Within PBEsol, a gold-on-cobalt substitution in Mn2CoAl (F-43m) (12.5% Au-doped) (remark: doubtful: the moment doesn't fit the electron count, so bands are partly filled on this k-mesh) is found to have a total spin moment per cell of 17.68 Bohr magnetons and a largest on-site spin moment of 2.524 Bohr magnetons.

A neutral Zn vacancy (site 1 of 2) in MgCd2ZnO4 (Cm) (32-atom cell) was studied in r2SCAN, where its total spin moment per cell equals 1.999 Bohr magnetons and its largest on-site spin moment equals 0.623 Bohr magnetons.